Calculated properties

AlNNiO (P4/nmm) by r²SCAN → ε_2^inter(3 eV) 5.4, ε_2^inter(5 eV) 0.98
MnO3Ra (P63/mmc) by r2SCAN+U → Mn-site μ_spin magnitude (incl. SOC) 2.55 Bohr magnetons
AgCu2Pd3 (P4/mmm) by r²SCAN → interband ε_2 averaged over 800–2500 nm 23
CaCm2Te4 (P2/m) by r2SCAN+rVV10 → effective mass of electrons 0.45 m_0
LaMgRu (P-62m) by r²SCAN → reflectance at a wavelength of 450 nm 61 %, reflectance at a wavelength of 550 nm 63 %, reflectance at a wavelength of 633 nm 64 %, reflectance at a wavelength of 650 nm 64 %
Ce2Sb (I4/mmm) by r2SCAN+rVV10 → enthalpy of formation -0.96 eV atom⁻¹
Ni11Sc3Si4 (P63/mmc) by r²SCAN → unscreened free-carrier plasma energy ħω_p 1.99 eV, minimum Drude plasma frequency over polarization directions 1.72 eV, lowest-energy plasmon 16.47 eV, plasmonic quality factor −ε_1/ε_2 at 633 nm 0.31, percentage of solar radiation absorbed by an opaque slab 36 %, daylight transmittance of a 10 nm film 22 %
Br6ScY (C2) by r2SCAN+rVV10 → Y 4d orbital occupancy per atom 1.7, Sc 3d orbital occupancy per atom 1.5, Br 4p orbital occupancy per atom 5.4, DOS-weighted average of E − E_VBM over occupied Br 4p states -1.40 eV
LiO8RhS2 (C2/m) by HSE → calculated smallest valence-to-conduction band separation at the same k-point 3.39 eV, calculated band gap in the presence of spin-orbit coupling 3.37 eV
Cl5Cs6F (C2/m) by r2SCAN+rVV10 → conduction-band density-of-states effective mass 0.42 m_0, effective density of states for electrons at room temperature 6.7e+18 per cm³, energy separation to the next conduction band 1.03 eV, effective mass (holes) 5.1 m_0, density-of-states mass m_d* for holes 15 m_0, effective density of states at the valence band edge at room temperature 1.5e+21 per cm³
Au4Mn2Pd3 (C2/m) by r²SCAN → stiffness coefficient c44 65.5 GPa, stiffness coefficient c55 42.9 GPa, stiffness coefficient c66 63.9 GPa, stiffness coefficient c15 17.1 GPa, stiffness coefficient c25 1.5 GPa, stiffness coefficient c35 -18.4 GPa
Ba7CaIr2O12 (R32) by r²SCAN → Pugh ratio (K/G) 2.25, longitudinal wave velocity 4.65 km/s, S-wave velocity V_S 2.46 km/s, mean sound speed 2.75 km/s, θ_Debye 319 K, lower limit of lattice thermal conductivity 0.81 W/m-K
Chevrel phase InMo6Se8 by r²SCAN → incompressibility 38 GPa
BaFS2Sb (P-1) by HSE → calculated VBM–CBM gap 2.48 eV
CsF5MnRb (Pmmm) by r2SCAN+U → energy separation to the next valence band of the same spin 1.48 eV
TeTi2 (I4/mmm) by r²SCAN → ρλ product along the least favorable axis 13.2 ×10⁻¹⁶ Ω m²
MoNb4V (P-3m1) by r²SCAN → unscreened free-carrier plasma energy ħω_p 6.39 eV, minimum Drude plasma frequency over polarization directions 6.32 eV, lowest-energy plasmon 10.81 eV, plasmonic quality factor −ε_1/ε_2 at 633 nm 0.17, percentage of solar radiation absorbed by an opaque slab 31 %, daylight transmittance of a 10 nm film 17 %
BrO4PbTc (C2/m) by r2SCAN+rVV10 → conduction-band density-of-states effective mass 4.2 m_0, effective density of states for electrons at room temperature 2.1e+20 per cm³, energy separation to the next conduction band 0.14 eV, effective mass (holes) 2.0 m_0, density-of-states mass m_d* for holes 9.3 m_0, effective density of states at the valence band edge at room temperature 7.1e+20 per cm³
RhIrZn6 (Pmm2) by r²SCAN → ε_2^inter(0.5 eV) 54, ε_2^inter(0.75 eV) 44, ε_2^inter(1 eV) 31, ε_2^inter(1.25 eV) 25, ε_2^inter(1.5 eV) 19, ε_2^inter(2 eV) 19
BaCaCuO3 (C2/m) by r²SCAN → incompressibility 104 GPa
CrF6Mn2 (P42/mnm) by r2SCAN+U → Mn 3d orbital occupancy per atom 5.1, DOS-weighted average of E − E_VBM over occupied Mn 3d states -3.71 eV, Cr 3d orbital occupancy per atom 4.3, DOS-weighted average of E − E_VBM over occupied Cr 3d states -1.79 eV, F 2p orbital occupancy per atom 5.7, DOS-weighted average of E − E_VBM over occupied F 2p states -6.48 eV
C13H10BrNO2 (P-1) by r2SCAN+rVV10 → energy above the convex hull 234 meV atom⁻¹, cohesion energy 5.18 eV atom⁻¹, crystallographic density D_x 1.77 g/cm^3
NbW5 (Cmmm) by r²SCAN (remark: metallic, and in good metals electrons carry most of the heat) → κ_e (Wiedemann–Franz, 300 K) 150 W/m-K, Pugh ratio (K/G) 2.12, longitudinal wave velocity 5.26 km/s, S-wave velocity V_S 2.83 km/s, mean sound speed 3.16 km/s, θ_Debye 372 K, lower limit of lattice thermal conductivity 0.95 W/m-K
Fe2LiO10P3 (P21/m) by r2SCAN+U shifted to the HSE06 gap → direct absorption onset at α = 1 μm⁻¹ 4.34 eV, calculated absorption onset energy minus bandgap 0.32 eV, direct absorption onset at α = 10 μm⁻¹ 7.30 eV, 589 nm absorption coefficient due to k-conserving transitions 0.00 per μm, maximum theoretical PV efficiency for a 0.5-micrometer-thick absorber (direct absorption only) 0.0 %